We ran r2SCAN on Nb3Se4 in P6_3/m and found that its density ρ is 6.41 g/cm^3, its energy relative to competing phases is -48 meV atom⁻¹, its atomisation energy per atom is 5.23 eV/atom and its density of states at the Fermi level is 0.46 per eV per atom.